DFT results

r2SCAN+rVV10//rev-vdW-DF2 run on reaction of adsorbed AlH3I with adsorbed Cu to form adsorbed AlH2I and adsorbed CuH on the Al-terminated (001) surface of θ-phase CuAl2 (remark: the same calculation in rev-vdW-DF2 missed its lab check; the surface itself rearranges) finished: E_act vs. separately adsorbed reactants = 0.47 eV
DFT-PBEsol run on OH/H-terminated Ge(100)-(2×1) (one of each per dimer, all OH on the same side of the dimer row), band of the O-H stretch of hydrogen-bonded OH bonded to Ge (one mode per cell) at the reacting site after the step O-H* + Hf(NEtMe)4 → O-Hf(NEtMe)3* + HNEtMe, 1.3 nm² per periodic cell (remark: not checked against measurements; the product may have lower forms) finished: out-of-plane IR intensity per cell = 320 km/mol
HSE06 (partly with r2SCAN force constants) + T-matrix and Boltzmann transport run on bixbyite indium sesquioxide, platinum replacing indium, In site with S6 symmetry, charge state +1, free-carrier scattering neglected, defect concentration 1 × 10²⁰ cm⁻³, at 300 K, within the RTA (remark: the same calculation in r2SCAN missed its lab check on dopants that give free carriers; the defect's scattering is probably a little low) finished: upper cutoff frequency for 50% of the cumulative phonon thermal conductivity = 1.5 THz, phonon mean free path Λ corresponding to a normalized cumulative thermal conductivity of 50% = 120 nm
DFT (r2SCAN) run on SiC (carborundum) (P63mc, No. 186), (01-12) facet, polytype 4H, slab thickness 16.5 Å, relaxed with 1×1 periodicity, one plane's atoms split between the two cleavage faces, both C-terminated, Si at a depth of 1.01 Å from the outermost atom of one face (remark: may depend on the slab's thickness) finished: distance from silicon to the closest carbon atom (lesser of 2 distinct values) = 1.872 Å, d_min(Si–C), higher of 2 distinct values = 1.893 Å, atomic magnetic moment (the lower of its 2 distinct values) = 0.00 μB, atomic magnetic moment (the higher of its 2 distinct values) = 0.27 μB
LAK on r2SCAN geometries run on amorphous InGaZnO4 (cooled at 270 K/ps), O atom (bonded to 2 In and 1 Ga; 3.28 Å from the defect) at an O vacancy (charge +2; the missing O was bonded to 2 In, 1 Ga and 1 Zn; nearest metals In at 2.3 Å, Zn at 2.5 Å, In at 3.0 Å, Ga at 3.3 Å and Ga at 3.4 Å) (remark: such values missed their lab check; a learned potential made the glass; includes a lasting rearrangement of the glass) finished: NQCC C_Q for ¹⁷O = 5.22 MHz
ωB97M-V//r2SCAN+rVV10 run on a-TiO2 with a surface OH coverage of 4.1 per nm², reaction O-H* + Mo(cht)(CO)3 → O-Mo(CO)3(cht·H)* (Mo(cht)(CO)3 = tricarbonyl(cycloheptatriene)molybdenum), in-plane cell area 1.46 nm² (remark: not checked against measurements; one patch of a glass that a learned potential made) finished: reaction energy from the separated reactants to the adsorbed products = -1.03 eV
ωB97M(2)//PBE0-D3(BJ) run on gaseous Mo(Me-amd)3, Me-amd: N,N'-dimethylacetamidinato finished: energy of the doublet relative to the quartet = 33.8 kJ/mol
DFT (r2SCAN) run on CuAu-I AlGaAs2, copper replacing aluminum, atomically ordered alloy finished: QTAIM charge of the Cu atom with the defect in the 0 charge state = 0.30 e, QTAIM charge of the Cu atom with the defect in the -2 charge state = 0.21 e